{"compound": "tetragonal TbPdSb2", "space_group": "P4/nmm", "method": "r²SCAN", "bulk modulus [GPa]": 75}